First-principles data

CoPt2Cu (100) surface [I4/mmm], 7.6 Å film by vdW-DF-C09 (remark: doubtful: it includes the strain energy of another functional's geometry) -> surface energy per unit area 2.76 J/m^2
Ta2MoCo9 [P-3m1], neutral Co vacancy (next to 8 Co, 1 Mo and 3 Ta), 36-atom cell, from the pure elements by PBEsol -> formation energy 2.19 eV
VCrFe2 [F-43m], tungsten replacing chromium, 1 in 8 by PBEsol+DMFT -> largest persistent d-electron local moment in the paramagnet 1.395 μ_B, largest instantaneous d-electron local moment 2.159 μ_B
KHfO3 [C2/c], (110) surface, 7.7 Å film by LDA -> conduction band minimum below the vacuum level 1.47 eV
scandium orthoaluminate, (010) surface slab, about 8 Å thick (on the ordered crystal's own axes) by HSE06 -> IP 6.37 eV
Ba3Si2As4 (001) surface [C2/c], 12.9 Å film by PBEsol -> conduction band minimum below the vacuum level 3.11 eV
Ag3VTe4 [P-43m], bismuth replacing tellurium, 12.5% Bi by HSE06 -> theoretical max. energy gap near E_F 0.928 eV, theoretical electronic gap between occupied and empty levels 0.000 eV
yttrium monoaluminate [Pnma], palladium replacing aluminum, 12.5% Pd by PBEsol -> theoretical max. energy gap near E_F 2.826 eV, theoretical electronic gap between occupied and empty levels 0.587 eV
ordered Cs0.5Rb0.5TlI2 [P2/m], mercury replacing thallium (site 1 of 2), 1 in 8 by PBEsol -> substitution energy 1.62 eV
LaZnRhGe2 [I-4m2], neutral germanium vacancy, 25-atom cell by r2SCAN -> mean density of states in a window of roughly ±0.4 eV centred on E_F 0.542 states/eV per atom
CrB-type scandium monosilicide (100) surface, 5.9 Å film by PET-MAD-S 1.6 (machine-learned potential) -> surface energy per unit area 1.91 J/m^2
TlHBr2 (100) surface [I4/mcm], 11.0 Å film by TASK -> theoretical bandgap 4.61 eV
elemental selenium [Pm-3m] by r2SCAN -> a-axis length 2.814 Å; vs expt.: a = 2.97 Å (α'-Se cubic)
Ta2Mo5 [R-3m] by r2SCAN -> ΔH_f -0.16 eV per atom
LiSrBi [Pnma], (100) surface, 12.1 Å film by r2SCAN -> conduction band minimum below the vacuum level 3.04 eV
TiGe2O6 [C222] by rigid-ion Morse (force field) -> highest Gamma-point phonon wavenumber of the calculated cell 1038 cm^-1
VPt12Pd3 [P4/mmm] by PBEsol -> a-axis length 3.887 Å, cell length c 15.61 Å
Ag3Br5 [C2/m] by HSE06 -> mean density of states in a window of roughly ±0.4 eV centred on E_F 0.277 states/eV per atom
Yb3Pd4 [R-3] by BEEF-vdW -> mean density of states in a window of roughly ±0.4 eV centred on E_F 0.354 states/eV per atom
CaMg2Au2 [I4/mmm], indium replacing magnesium, 1 in 10 by r²SCAN+SOC -> mean density of states in a window of roughly ±0.4 eV centred on E_F 0.418 states/eV per atom
Au7GaSn2Sb2 [I4/mmm], neutral Ga-on-Sn antisite, 24-atom cell, from the pure elements by PBEsol -> formation energy 0.01 eV
BaNi2Si (10-10) surface [P6_3/mmc], 13.9 Å film by HSE06 -> theoretical bandgap 0.00 eV
PdCu2In [P4/mmm] by HSEsol -> mean density of states in a window of roughly ±0.4 eV centred on E_F 0.290 states/eV per atom
ordered Cd0.5Hg0.5C2N2S2 [I-4], phosphorus replacing sulfur, 12.5% P by DD-RSH-CAM -> theoretical electronic gap between occupied and empty levels 3.226 eV, total magnetic moment per cell 1 μ_B, maximum spin magnetic moment on a single atom 0.376 μ_B
Ba3Ca3As4P2 [R32] by HSE12 -> directional harmonic mean hole mass ⟨1/m_h*⟩⁻¹ 0.661 m_0, ΔE_mix vs. P-6m2 BaCaAs2 and P-6m2 BaCaP2 8.467 meV per atom
Nb3SiN [Cmcm] by r2SCAN -> mean density of states in a window of roughly ±0.2 eV centred on E_F 0.394 states/eV per atom
ordered NbMnNiAl0.5Ga0.5 [P-4m2] by LDA -> mean density of states in a window of roughly ±0.4 eV centred on E_F 0.837 states/eV per atom, ΔE_mix vs. F-43m NbMnNiAl and F-43m NbMnNiGa -0.081 meV per atom
Ni2Cu13 (100) surface [P-1], 8.1 Å film by PET-OMat-S (machine-learned potential) -> surface energy per unit area 1.80 J/m^2
CaAuIn [Pnma], lead replacing indium, 25% Pb by BLYP -> mean density of states in a window of roughly ±0.4 eV centred on E_F 0.479 states/eV per atom
VTaO4 (010) surface [P2_1/c], 9.4 Å film by PBEsol -> work function 5.29 eV
Ga2Al3N5 [C2/m], (100) surface, 9.8 Å film by HSEsol -> IP 5.32 eV
Ca2Sr6NiPd [Amm2] by r2SCAN -> mean density of states in a window of roughly ±0.4 eV centred on E_F 0.678 states/eV per atom